Relaxed structures from a DFT study of the etch step (*Si)Ge(OH)3 + H(g) → *Si• + GeH(OH)3(g) (H• breaking the last Ge-Si back bond, from the Ge side) on Si(111), with one H on each top Si atom

They can include metastable forms, forms that only their symmetry keeps from distorting, and reference structures, such as a clean host or a free molecule. Many lattices were held, and may come from another functional. Learned potentials proposed many of the starting structures, and made any amorphous part.

A free molecule (1 Ge, 4 H and 3 O atoms), relaxed in r2SCAN+rVV10:
8
pbc="F F F"
Ge 0.362 0.074 -1.095
O 1.366 -1.115 -0.171
H 2.312 -0.985 -0.288
O -0.248 1.341 0.841
H -0.581 2.218 0.621
O -1.197 -0.725 -0.584
H -0.99 -1.559 -0.141
H -1.024 0.751 0.816

A free molecule (1 Ge, 4 H and 3 O atoms), relaxed in r2SCAN+rVV10:
8
pbc="F F F"
Ge 0.06 -0.376 0.299
O 0.113 1.042 1.352
H 0.425 1.824 0.886
O 1.503 -0.463 -0.71
H 1.263 -0.338 -1.634
O -1.238 -0.222 -0.9
H -2.059 0.104 -0.517
H -0.068 -1.57 1.225

A slab (1 Ge, 21 H, 3 O and 54 Si atoms, net moment 1 μB), relaxed in r2SCAN+rVV10 with the first 27 atoms held:
79
Lattice="11.531 0 0 -5.7655 9.9861 0 0 0 25" pbc="T T F"
H 1.922 1.11 6
H 5.765 1.11 6
H 9.609 1.11 6
H 0 4.438 6
H 3.844 4.438 6
H 7.687 4.438 6
H -1.922 7.767 6
H 1.922 7.767 6
H 5.766 7.767 6
Si 1.922 1.11 7.496
Si 5.765 1.11 7.496
Si 9.609 1.11 7.496
Si 0 4.438 7.496
Si 3.844 4.438 7.496
Si 7.687 4.438 7.496
Si -1.922 7.767 7.496
Si 1.922 7.767 7.496
Si 5.766 7.767 7.496
Si 0 0 8.28
Si 3.844 0 8.28
Si 7.687 0 8.28
Si -1.922 3.329 8.28
Si 1.922 3.329 8.28
Si 5.766 3.329 8.28
Si -3.844 6.657 8.28
Si 0 6.657 8.28
Si 3.844 6.657 8.28
Si 0 0.005 10.627
Si 3.841 -0.001 10.629
Si -1.918 3.324 10.628
Si 1.929 3.33 10.633
Si 5.771 3.327 10.626
Si -0.002 6.653 10.628
Si 3.847 6.663 10.625
Si 7.683 6.653 10.628
Si 1.917 9.985 10.624
Si 0.008 2.222 11.422
Si 3.855 2.222 11.42
Si 7.691 2.215 11.411
Si -1.928 5.543 11.411
Si 5.755 5.541 11.426
Si 1.933 5.553 11.411
Si -3.848 8.871 11.406
Si -0.003 8.872 11.408
Si 3.841 8.882 11.406
Si 0.026 2.229 13.775
Si 3.872 2.181 13.771
Si 7.695 2.207 13.758
Si -1.949 5.539 13.757
Si 5.744 5.531 13.78
Si 1.907 5.59 13.759
Si -3.858 8.858 13.75
Si -0.016 8.869 13.753
Si 3.837 8.893 13.752
Si 1.936 1.085 14.526
Si 5.788 1.087 14.538
Si 9.628 1.122 14.524
Si 7.667 4.416 14.536
Si -0.009 4.46 14.514
Si -1.938 7.755 14.52
Si 1.916 7.796 14.527
Si 5.739 7.761 14.515
Si 3.662 4.337 14.73
H 2.581 3.699 15.678
H 1.947 1.067 16.019
H 5.793 1.068 16.029
H 9.618 1.108 16.019
H 7.701 4.396 16.026
H -0.007 4.485 16.011
H -1.933 7.76 16.015
H 1.912 7.792 16.021
H 5.738 7.827 16.006
Ge 4.393 4.759 17.004
O 4.556 3.104 17.638
H 2.257 5.443 17.629
O 5.874 5.575 17.554
O 3.153 5.709 17.866
H 5.661 6.466 17.857
H 5.167 3.102 18.385

A free molecule (1 Ge, 4 H and 3 O atoms), relaxed in r2SCAN+rVV10:
8
pbc="F F F"
Ge 0.127 0.457 -0.031
O 1.667 -0.393 0.129
H 1.569 -1.216 0.619
O -0.77 0.401 1.485
H -1.593 -0.083 1.363
O -0.958 -0.392 -1.148
H -0.523 -0.645 -1.968
H 0.48 1.872 -0.449
